r2SCAN predicts that tetragonal ScCoSn in No. 129 has an average Bader volume of Sc of 12.2 Å³, an average Bader volume of Co of 15.7 Å³ and an average Bader volume of Sn of 29.9 Å³. r2SCAN predicts that Zr8C5N3 in R-3m has an average Bader volume of Zr of 11.4 Å³, an average Bader volume of C of 14.4 Å³ and an average Bader volume of N of 13.2 Å³. r2SCAN+rVV10 predicts that monoclinic potassium tetrachloroborate (KBCl$_4$) in No. 11 has an average Bader volume of K of 20.9 Å³, an average Bader volume of B of 2.5 Å³ and an average Bader volume of Cl of 32.0 Å³. r2SCAN+rVV10 predicts that Na2CeMgSe4 in P2/m has an average Bader volume of Na of 9.5 Å³, an average Bader volume of Ce of 19.1 Å³, an average Bader volume of Mg of 6.4 Å³ and an average Bader volume of Se of 37.8 Å³. r2SCAN gives monoclinic Y$_4$PdPt$_3$ in No. 6 an average Bader volume of Y of 15.4 Å³, an average Bader volume of Pd of 26.8 Å³ and an average Bader volume of Pt of 29.5 Å³. r2SCAN gives SrSiH6 in R-3m an average Bader volume of Sr of 17.8 Å³, an average Bader volume of Si of 4.5 Å³ and an average Bader volume of H of 9.3 Å³. r2SCAN predicts that monoclinic Y$_4$Ni$_2$InSi$_4$ in No. 12 has an average Bader volume of Y of 15.6 Å³, an average Bader volume of Ni of 16.0 Å³, an average Bader volume of In of 27.9 Å³ and an average Bader volume of Si of 21.9 Å³. r2SCAN gives tetragonal Zr$_{10}$NiSnSb$_4$ in No. 97 an average Bader volume of Zr of 17.7 Å³, an average Bader volume of Ni of 20.3 Å³, an average Bader volume of Sn of 26.4 Å³ and an average Bader volume of Sb of 30.4 Å³.